Simulation summary

At the RPBE on rescaled r²SCAN geometries level, O trapped at a vacancy of C in Al1 C1 Ti2 (space group #194) (O coordination: 6 Ti, incl. E_f(V_C) vs. elemental C, O source: H2O, H2 released) (remark: not checked against measurements) shows a solution energy without ZPE correction of -0.63 eV and a dissolution energy with r2SCAN zero-point correction of -0.84 eV. According to r2SCAN meta-GGA, Si on N's site in Ta2N (space group P-31m) (the lowest of the inequivalent sites) (remark: not checked against measurements) has a defect formation energy of dissolved Si, chemical potentials set by bulk Si and N2 of 5.15 eV. At the DD-PBE0 on r²SCAN geometries level, Li interstitial in a-In2O3 (charge +1, Fermi level at the gap centre, ⟨lowest-energy site⟩ averaged over the simulation cells) (remark: not checked against measurements; a learned potential made the glass) shows an E_sol vs. isolated Li atom of -5.23 eV. According to rev-vdW-DF2 on r²SCAN+rVV10 geometries, one Kr atom in amorphous phase of AlN (deepest energy well in a single cell, centered 1.98 Å from the closest atom of the undisturbed matrix, with a closest contact of 2.63 Å between Kr and N) (remark: not checked against measurements; a learned potential made the glass; bonds of the glass change) has a ΔE_sol (free gas → dissolved state, negative if exothermic) of 3.10 eV. According to r2SCAN meta-GGA, an interstitial F atom (F_i) in Si2 Ti1 (space group #70) (most stable site without zero-point energy, F next to 1 Si and 2 Ti, host Si displaced off the lattice sites, F taken from F2 gas) (remark: not checked against measurements) has a solution energy without ZPE correction of -0.17 eV. According to optB86b-vdW on r²SCAN geometries, a substitutional Ga impurity at the Ni site (Ga_Ni) in Ni1 Si1 (space group #62) (rich limits from the elemental reference phases or the onset of spontaneous vacancy formation, neglecting secondary compound phases) (remark: not checked against measurements) has a solution energy of Ga under Ni-rich conditions, relative to bulk Ga of 2.68 eV and a solution energy of Ga under Si-rich conditions, relative to bulk Ga of 1.70 eV. At the HSE06 on r²SCAN geometries level, interstitial Ru in OH-containing a-SiO2 at one OH group per six Si (charge +1, Fermi level at the gap centre, ⟨lowest-energy site⟩ averaged over the simulation cells) (remark: not checked against measurements; the glass is a bond-switching model) shows an E_sol vs. isolated Ru atom of -1.95 eV. According to PBE0-D3(BJ) on r²SCAN+rVV10 geometries, one Kr atom in amorphous phase of HfO2 (deepest energy well in a single cell, centered 0.35 Å from the closest atom of the undisturbed matrix, with a closest contact of 2.79 Å between Kr and O) (remark: not checked against measurements; a learned potential made the glass; bonds of the glass change) has a ΔE_sol (free gas → dissolved state, negative if exothermic) of 2.13 eV.